Computed values

* aqueous species WOF<sub>5</sub>²⁻, octahedral, doublet: ωB97M-V/SMD//B3LYP-D4 with no outer waters smallest W–F Wiberg bond index (WBI) 0.44, max. WBI(W–F) 0.53, Wiberg bond index (WBI) of the W–oxo bond 1.70